formula, space group, theory, remark, energy relative to the rutile phase [meV per atom]
GeO₂, "I4/m, No. 87", MACE-MPA-0 (machine-learned potential), doubtful: it includes the strain energy of another functional's geometry, 30.61
fluorite TiO2, Fm-3m, MACE-MPA-0 (machine-learned potential), -, 246.1
modified-fluorite RuO₂, -, PBE, doubtful: it includes the strain energy of another functional's geometry, 74.86
PdF2-type MgF₂, -, SevenNet-l3i5 (machine-learned potential), -, 67.89
HfO2, P3221, SevenNet-l3i5+D3(BJ) (machine-learned potential), doubtful, 367.2